First-principles data

formula & space group & system & functional & remark & result \\
\hline
InLa6Mg & Cm, no. 8 & (010) slab, d_slab = 3.8 Å & DFT (PBE) & - & mean nearest-neighbor separation 3.320 Å; height difference between the highest and lowest nuclei in the film 2.405 Å; smallest interatomic separation 3.239 Å \\
Rh2YGe2 & I4/mmm, no. 139 & (100) slab, d_slab = 8.2 Å & r2SCAN meta-GGA & - & mean nearest-neighbor separation 2.532 Å; height difference between the highest and lowest nuclei in the film 6.502 Å; smallest interatomic separation 2.397 Å \\
tungsten phosphide (WP) & - & (100) slab, approx. thickness 8 Å, N instead of the outermost P & DFT (PBEsol) & - & mean nearest-neighbor separation 2.213 Å; out-of-plane distance between the outermost atoms 7.654 Å; distance from a substituted site to the nearest host atom in the film 1.927 Å \\
chromium monosilicide (CrSi) & P2_13, no. 198 & (001) slab, d_slab = 11.4 Å & DFT (PBEsol) & doubtful & mean nearest-neighbor separation 2.306 Å; height difference between the highest and lowest nuclei in the film 9.996 Å; smallest interatomic separation 2.214 Å \\
MnFeGe2 & P21 & (001) surface, 14.1 Å film & DFT (PBE) & - & mean nearest-neighbor separation 2.406 Å; height difference between the highest and lowest nuclei in the film 13.66 Å; smallest interatomic separation 2.361 Å \\
TaSiC2 & P63mc & (10-10) surface, 13.9 Å film & DFT (PBEsol) & - & mean nearest-neighbor separation 1.925 Å; height difference between the highest and lowest nuclei in the film 12.86 Å; smallest interatomic separation 1.837 Å \\
niobium carbide (NbC) & - & (001) slab, approx. thickness 11 Å, Hf instead of the outermost Nb & DFT (PBE) & - & mean nearest-neighbor separation 2.206 Å; out-of-plane distance between the outermost atoms 9.055 Å; distance from a substituted site to the nearest host atom in the film 2.191 Å \\
VHfTaSe6 & R3 & sheet, 2 layers & PBE+D3(BJ) & - & mean nearest-neighbor separation 2.563 Å; out-of-plane distance between the outermost atoms 9.267 Å; average spacing between neighboring layers 6.053 Å \\
NiPtSi & F-43m, no. 216 & (110) slab, d_slab = 3.9 Å & DFT (PBEsol) & - & mean nearest-neighbor separation 2.349 Å; height difference between the highest and lowest nuclei in the film 2.005 Å; smallest interatomic separation 2.339 Å \\
HfTiGe2Si2 & C2 & (100) surface, 4.3 Å film & DFT (PBEsol) & - & mean nearest-neighbor separation 2.503 Å; height difference between the highest and lowest nuclei in the film 2.628 Å; smallest interatomic separation 2.435 Å \\
NbHfCN & R3m, no. 160 & (11-20) slab, d_slab = 6.3 Å & DFT-LDA & - & mean nearest-neighbor separation 2.099 Å; height difference between the highest and lowest nuclei in the film 4.725 Å; smallest interatomic separation 2.055 Å \\
B2NP & R3m, no. 160 & (11-20) slab, d_slab = 4.3 Å & DFT (PBEsol) & - & mean nearest-neighbor separation 1.609 Å; height difference between the highest and lowest nuclei in the film 3.597 Å; smallest interatomic separation 1.445 Å \\